## trigonal Li2CaO2 (P-3m1)
HSE06+D3 results
calculated band gap Eg: 6.44 eV

## cubic Ca2RhH6 (Fm-3m)
r2SCAN meta-GGA results
magnetic moment: 0.00 Bohr magnetons per atom